Simulation summary

r2SCAN shifted to the HSE06 gap predicts that SiB3 [Imma] has a theoretical absorption onset relative to the band gap of 0.48 eV, a direct optical absorption onset E_onset at 10 μm⁻¹ of 2.94 eV, an α_dir(589 nm) of 0.00 per μm and a limiting efficiency of a 0.5-micrometre-thick solar cell based on the direct absorption spectrum of 9.0 %.
r²SCAN predicts that YZnGa [P63/mmc] has an Y 4d partial density of states at the Fermi level per eV per Y atom of 0.81, a Zn 3d partial density of states at the Fermi level per eV per Zn atom of 0.015, a Ga 4s partial density of states at the Fermi level per eV per Ga atom of 0.006 and a Ga 4p partial density of states at the Fermi level per eV per Ga atom of 0.23.
r²SCAN gives SrPt2Sb2 [C2/m] a Sb quadrupolar coupling constant CQ (absolute value) of 248 MHz and a highest Sb NQR frequency of 73.6 MHz.
r²SCAN predicts that MgRh2Al10 [Cmcm] has an average Mg Bader charge of 1.62 e, an average Rh Bader charge of -4.92 e and an average Al Bader charge of 0.82 e.